DFT results

Yb7Au3 [P6_3mc, No. 186], 197Au Mössbauer spectrum | DFT (r2SCAN) | electric quadrupole splitting at the gold nucleus 1.63 mm/s | Vzz at the Au nucleus 15.1 ×10²¹ V/m² | EFG asymmetry parameter η at the Au site 0.32
HfZr2Au [P4/mmm, No. 123], 197Au Mössbauer spectrum | DFT (r2SCAN) | electric quadrupole splitting at the gold nucleus -1.88 mm/s | Vzz at the Au nucleus -17.8 ×10²¹ V/m² | EFG asymmetry parameter η at the Au site 0.00
SnIrSe4 [C2/m, No. 12], 193Ir Mössbauer spectrum | r²SCAN+rVV10 | electric quadrupole splitting at the iridium nucleus -1.60 mm/s | Vzz at the Ir nucleus -10.3 ×10²¹ V/m² | EFG asymmetry parameter η at the Ir site 0.14
MgAuZn2 [I-4m2, No. 119], 197Au Mössbauer spectrum | DFT (r2SCAN) | electric quadrupole splitting at the gold nucleus -0.50 mm/s | Vzz at the Au nucleus -4.73 ×10²¹ V/m² | EFG asymmetry parameter η at the Au site 0.00
SrTiTaIr2 [I-4m2, No. 119], 193Ir Mössbauer spectrum | DFT (r2SCAN) | electric quadrupole splitting at the iridium nucleus -4.06 mm/s | Vzz at the Ir nucleus -26.1 ×10²¹ V/m² | EFG asymmetry parameter η at the Ir site 0.25
Sc4Ir2Au [R-3m, No. 166], 197Au Mössbauer spectrum | DFT (r2SCAN) | electric quadrupole splitting at the gold nucleus -0.14 mm/s | Vzz at the Au nucleus -1.36 ×10²¹ V/m² | EFG asymmetry parameter η at the Au site 0.00
PdIrSe4 [P2/m, No. 10], 193Ir Mössbauer spectrum | r²SCAN+rVV10 | electric quadrupole splitting at the iridium nucleus 1.70 mm/s | Vzz at the Ir nucleus 11.0 ×10²¹ V/m² | EFG asymmetry parameter η at the Ir site 0.17
RuIr2Cu [P4/mmm, No. 123], 193Ir Mössbauer spectrum | DFT (r2SCAN) | electric quadrupole splitting at the iridium nucleus 1.55 mm/s | Vzz at the Ir nucleus 10.1 ×10²¹ V/m² | EFG asymmetry parameter η at the Ir site 0.00